Simulation summary

Calculations on 83Ta₂O₅-17La₂O₃ glass (mol%) with r2SCAN+rVV10 (remark: a learned potential made the glass) yield a ρ of 7.294 g/cm^3, an elastic modulus of 74.639 GPa, an average coordination number of the cations of 5.878, an average bond distance of 2.073 Å and a formation energy E_f of -3.148 eV atom⁻¹.
Calculations on Sb₅S₄₈Te₄₇ glass with r2SCAN+rVV10 (remark: a learned potential made the glass; its conductivities tend to be high) yield a Cahill-Pohl minimum thermal conductivity at 300 K of 0.27 W/m·K, a high-T Cahill-Watson-Pohl minimum thermal conductivity of 0.27 W/m·K, a compressional wave velocity of 2.32 km s⁻¹ and a transverse elastic wave velocity of 1.23 km s⁻¹.
With r2SCAN+rVV10, we obtain for Hf₀.₇Y₀.₃O₀.₉₂₅N₀.₆₁₇ glass (remark: a learned potential made the glass) an electronic dielectric constant of 5.31 and an ε(0) of 26.3.
With r2SCAN+rVV10, we obtain for amorphous As10Ge9In8Te73 (remark: a learned potential made the glass) a harmonic specific heat at 100 K of 0.174 J/g·K, a harmonic specific heat at 150 K of 0.194 J/g·K, a harmonic specific heat at 200 K of 0.202 J/g·K, a harmonic specific heat at 250 K of 0.206 J/g·K, a harmonic specific heat at 300 K of 0.209 J/g·K and a harmonic specific heat at 400 K of 0.211 J/g·K.
With DFT (r2SCAN), we obtain for 57ZrO₂-43HfO₂ glass (mol%) (remark: a learned potential made the glass) an εs of 23.041.
Calculations on 84.3HfO₂-8.1Y₂O₃-7.6ZrO₂ glass (mol%) with r2SCAN+rVV10 (remark: a learned potential made the glass; this method failed its lab check; its conductivities tend to be low) yield a κAF at 100 K of 0.410 W/m·K, a κAF at 150 K of 0.565 W/m·K, a κAF at 200 K of 0.681 W/m·K, a κAF at 250 K of 0.765 W/m·K, a κAF at 400 K of 0.899 W/m·K and a κAF at 500 K of 0.940 W/m·K.
With a learned potential, we obtain for amorphous Si61Ta18Al16Ti5 oxide a ρ of 3.136 g/cm^3, a number density of 64.196 atoms/nm³ and an average coordination number of the cations of 4.213.
With r2SCAN+rVV10, we obtain for Ge₂₆Se₅₆Te₁₈ glass (remark: a learned potential made the glass; this method failed its lab check; its conductivities tend to be low) a κAF at 100 K of 0.116 W/m·K, a κAF at 150 K of 0.123 W/m·K, a κAF at 200 K of 0.126 W/m·K, a κAF at 250 K of 0.127 W/m·K, a κAF at 400 K of 0.129 W/m·K and a κAF at 500 K of 0.129 W/m·K.
With r2SCAN+rVV10, we obtain for Si₅₇H₄₃ glass (mass density 1.769 g cm⁻³) (remark: a learned potential made the glass) a site-averaged H Born charge of -0.53 e and a site-averaged Si Born charge of 0.40 e.
With r2SCAN+rVV10, we obtain for Sb₂₇As₁₇Si₁₂Se₄₄ glass (remark: a learned potential made the glass) an electronic dielectric constant of 9.78 and an ε(0) of 16.2.
Calculations on Ge₂₂Te₅₅Se₂₃ glass with r2SCAN+rVV10 (remark: a learned potential made the glass; its conductivities tend to be high) yield a Cahill-Pohl minimum thermal conductivity at 300 K of 0.24 W/m·K, a high-T Cahill-Watson-Pohl minimum thermal conductivity of 0.24 W/m·K, a compressional wave velocity of 2.17 km s⁻¹ and a transverse elastic wave velocity of 1.15 km s⁻¹.
With hybrid DFT (HSE06), we obtain for the Mo_Hf defect in La₁₈.₁₈Hf₁₈.₁₈O₆₃.₆₄ glass (average over sites) (remark: this method missed its lab check; a learned potential made the glass) an ε_vert(0→+1) − E_VBM of 1.89 eV, an E_CBM − ε_vert(0→+1) of 3.44 eV, an ε_vert(0→-1) − E_VBM of 4.86 eV, an E_CBM − ε_vert(0→-1) of 0.48 eV, an ε_vert(-1→0) − E_VBM of 2.47 eV and an E_CBM − ε_vert(-1→0) of 2.86 eV.
With hybrid DFT (HSE06), we obtain for the Cuᵢ defect in La₄₀O₆₀ glass (average over sites) (remark: this method missed its lab check; a learned potential made the glass) an ε_vert(0→-1) − E_VBM of 4.44 eV, an E_CBM − ε_vert(0→-1) of 0.27 eV, an ε_vert(-1→0) − E_VBM of 2.36 eV and an E_CBM − ε_vert(-1→0) of 2.38 eV.
With hybrid DFT (HSE06), we obtain for the Ni_Al defect in Hf₁₂.₅Al₂₅O₆₂.₅ glass (average over sites) (remark: this method missed its lab check; a learned potential made the glass) an ε_vert(-2→-1) − E_VBM of 2.93 eV and an E_CBM − ε_vert(-2→-1) of 2.80 eV.
Calculations on Ge₃₇Se₆₃ glass with DFT (r2SCAN) (remark: a learned potential made the glass) yield an εs of 10.950.
With DFT (r2SCAN), we obtain for Ru on Ti's site in amorphous TiO2 (mean over sites, Fermi level at the valence band's top, against hcp Ru and ω-Ti) (remark: the same calculation in HSE06 failed its lab check; a learned potential made the glass) an E_form for charge state +2 of 5.09 eV, an E_form for charge state +1 of 5.85 eV, an E_form for charge state 0 of 7.40 eV, an E_form for charge state -1 of 9.47 eV and an E_form for charge state -2 of 12.02 eV.